Q: What does B3LYP-D4/C-PCM give for the first transition state in the aqueous cleavage of the Si-P bond of SiH2(OH)-PH2 (a cluster model of phosphorus-doped silicon) by acid hydrolysis with H3O⁺ (3 further explicit waters, etchant at 1 mol/L, direct path with no adduct; at this point: H transfer)?
A: The Si–P distance to the leaving group is 2.288 Å and the abs(ν_imag) is 879 cm⁻¹.